- amorphous In-Ga-Zn oxide (In:Ga:Zn = 3:2:1), In atom (bonded to 4 O; 3.83 Å from the defect) at interstitial H (charge -1; as a hydroxyl; nearest metals Ga at 2.3 Å, Ga at 2.6 Å, Zn at 2.6 Å, Ga at 2.7 Å and In at 2.9 Å): r²SCAN (remark: such values missed their lab check, which had only other elements; a learned potential made the glass; it may ionize in a larger cell; metals trap two of the electrons, and in HSE06 such forms are almost never as stable as charge +1) QCC C_Q for In-115 -180 MHz, quadrupolar asymmetry parameter η_Q 0.09
- amorphous indium gallium oxide with an atomic In:Ga ratio of 3:1, In atom (bonded to 5 O and 1 H; to 6 O without the defect; 2.01 Å from the defect) at an O vacancy holding one H (charge -1; as H on metal; the missing O was bonded to 4 In; nearest metals In at 2.0 Å, In at 2.3 Å, In at 2.3 Å, In at 2.3 Å and In at 3.6 Å): r²SCAN (remark: such values missed their lab check, which had only other elements; a learned potential made the glass; it may ionize in a larger cell; metals trap two of the electrons, and in HSE06 such forms are almost never as stable as charge +1) QCC C_Q for In-115 -126 MHz, quadrupolar asymmetry parameter η_Q 0.83
- amorphous 4:1:1 indium-gallium-zinc oxide, In atom (bonded to 5 O; 3.44 Å from the defect) at interstitial H (charge +1; as a hydroxyl; nearest metals In at 2.5 Å, In at 2.5 Å, In at 2.8 Å, In at 3.0 Å and In at 3.3 Å): r²SCAN (remark: such values missed their lab check, which had only other elements; a learned potential made the glass) QCC C_Q for In-115 240 MHz, quadrupolar asymmetry parameter η_Q 0.23
- amorphous In-Ga-Zn oxide (In:Ga:Zn = 2:3:1), In atom (bonded to 5 O; 2.85 Å from the defect) at an O vacancy holding one H (charge -1; as H on metal; the missing O was bonded to 2 In, 1 Ga and 1 Zn; nearest metals In at 1.7 Å, Zn at 2.2 Å, Ga at 2.3 Å, In at 3.1 Å and Ga at 3.4 Å): LAK on r2SCAN geometries (remark: such values missed their lab check, which had only other elements; a learned potential made the glass; it may ionize in a larger cell; metals trap two of the electrons, and in HSE06 such forms are almost never as stable as charge +1) QCC C_Q for In-115 -215 MHz
- amorphous In-Ga oxide (In:Ga = 1:1), In atom (with a share of the trapped electrons; neighbours O at 2.13 and 2.21 Å; nearest metal Ga at 3.15 Å; 2.82 Å from the defect) at interstitial H (charge -1; as a hydroxyl; nearest metals Ga at 2.4 Å, In at 2.7 Å, In at 2.8 Å, Ga at 3.0 Å and Ga at 3.1 Å): HSE06 on r2SCAN geometries (remark: such values missed their lab check, which had only other elements; a learned potential made the glass; it may ionize in a larger cell; metals trap two of the electrons, and in HSE06 such forms are almost never as stable as charge +1) QCC C_Q for In-115 374 MHz, quadrupolar asymmetry parameter η_Q 0.67
- amorphous In-Zn oxide (In:Zn = 5:1), In atom (with a share of the trapped electrons; neighbours O at 2.04, 2.09 and 2.11 Å; nearest metal In at 2.88 Å; 1.65 Å from the defect) at an O vacancy (charge 0; the missing O was bonded to 3 In; nearest metals In at 1.6 Å, In at 1.7 Å, In at 2.0 Å and In at 3.8 Å): HSE06 on r2SCAN geometries (remark: such values missed their lab check, which had only other elements; a learned potential made the glass) QCC C_Q for In-115 -154 MHz, quadrupolar asymmetry parameter η_Q 0.20
- amorphous indium zinc oxide with an atomic In:Zn ratio of 2:1, In atom (bonded to 6 O at 2.08 to 2.41 Å), quenched structure 4, no defects: HSE06 on r2SCAN geometries (remark: such values missed their lab check, which had only other elements; a learned potential made the glass) QCC C_Q for In-115 250 MHz
- amorphous 5:1:6 indium-gallium-zinc oxide, In atom (bonded to 5 O; 3.60 Å from the defect) at interstitial H (charge -1; as a hydroxyl; nearest metals Zn at 2.5 Å, Zn at 2.6 Å, Ga at 2.6 Å, Zn at 2.7 Å and Zn at 3.0 Å): HSE06 on r2SCAN geometries (remark: such values missed their lab check, which had only other elements; a learned potential made the glass; it may ionize in a larger cell; metals trap two of the electrons, and in HSE06 such forms are almost never as stable as charge +1; includes a lasting rearrangement of the glass) QCC C_Q for In-115 357 MHz
- amorphous 2:1:3 indium-gallium-zinc oxide, In atom (bonded to 5 O at 2.09 to 2.17 Å), quenched structure 7, no defects: r²SCAN (remark: such values missed their lab check, which had only other elements; a learned potential made the glass) QCC C_Q for In-115 251 MHz, quadrupolar asymmetry parameter η_Q 0.57
- amorphous In-Zn oxide (In:Zn = 1:1), In atom (bonded to 5 O; to 6 O without the defect; 2.35 Å from the defect) at an O vacancy with one H 3.6 Å away (charge -1; as H on metal; the missing O was bonded to 1 In and 3 Zn; the metals nearest to the vacant site are In at 2.0 Å, Zn at 2.1 Å, In at 2.4 Å, In at 2.6 Å and Zn at 3.1 Å): HSE06 on r2SCAN geometries (remark: such values missed their lab check, which had only other elements; a learned potential made the glass; it may ionize in a larger cell; metals trap two of the electrons, and in HSE06 such forms are almost never as stable as charge +1) QCC C_Q for In-115 231 MHz
- amorphous-phase InGaZnO4, In atom (bonded to 6 O; 3.75 Å from the defect) at an O vacancy with one H 3.5 Å away (charge -1; as H on metal; the missing O was bonded to 3 In and 1 Ga; the metals nearest to the vacant site are In at 1.6 Å, In at 1.8 Å, In at 2.2 Å, Zn at 3.5 Å and Ga at 3.6 Å): r²SCAN (remark: such values missed their lab check, which had only other elements; a learned potential made the glass; metals trap two of the electrons, and in HSE06 such forms are almost never as stable as charge +1; the sign means little, as η is near 1) QCC C_Q for In-115 92 MHz, quadrupolar asymmetry parameter η_Q 0.94
- amorphous 1:2:1 indium-gallium-zinc oxide, In atom (bonded to 6 O; 3.55 Å from the defect) at an O vacancy with one H 3.9 Å away (charge -1; as H on metal; the missing O was bonded to 1 In and 2 Ga; the metals nearest to the vacant site are In at 1.4 Å, Ga at 1.7 Å, Zn at 2.2 Å, Ga at 2.8 Å and Zn at 3.6 Å): HSE06 on r2SCAN geometries (remark: such values missed their lab check, which had only other elements; a learned potential made the glass; metals trap two of the electrons, and in HSE06 such forms are almost never as stable as charge +1) QCC C_Q for In-115 254 MHz